First-principles data

Ag1 F6 Rb2 Tl1 (space group No. 12), +2% uniaxial strain along [100] / r²SCAN / calculated smallest direct gap 0.949 eV
Hf1 O6 Sn1 Zn2 (space group No. 146) / vdW-DF / volume 12.3 Å³ per atom
Al5 Nb1 Ti6 (space group No. 65), +2.4% biaxial strain in the (010) plane / r²SCAN / volume 16.8 Å³ per atom
Ba2MnNbO6 (space group Fm-3m), spins ferromagnetic / AM05+SOC / net magnetic moment 0.40 μB per atom